formula; system; theory; remark; system potential energy measured from that of the unperturbed target and the free projectile [eV]
Si(100)-(2×1), with one Cl on each dimer atom, after 6.8 exchanges per nm² of Cl for F; one impact of a neutral 25 eV Ar atom, incident along the normal, on a line that passes 1.31 Å from Si 2.5 Å below the top and 0.63 Å from Si 3.8 Å below the top, slab at 0 K, at the moment of the greatest force on the projectile; RPBE on r²SCAN geometries; "not checked against measurements; one trajectory, not a mean"; 10.71
reconstructed bare β-Si3N4(0001); one impact of a neutral 25 eV Ne atom, incident along the normal, on a line that passes 1.78 Å from N 0.8 Å below the top and 0.46 Å from Si 1.9 Å below the top, slab at 0 K, at the moment of the greatest force on the projectile; PBEsol on r²SCAN geometries; "not checked against measurements; one trajectory, not a mean"; 15.00